DFT results

According to r2SCAN+rVV10, the band of the bend of NH bonded to N and Ru (the lower in wavenumber of 2 such; one mode per cell) at the reacting site after the step O-Ru(EtCp)* + N2H4 → O-Ru(NHNH2)* + EtCpH (earlier: Ru(EtCp)(dmpd) binds at O-H and loses dmpd as Hdmpd; dmpd = 2,4-dimethylpentadienyl) on α-cristobalite SiO2(101) surface with 4.9 single silanol groups per nm² (1.6 nm² cell) (remark: not checked against measurements; the product may have lower forms) has a surface-normal component of the infrared intensity per cell of 4.3 km/mol.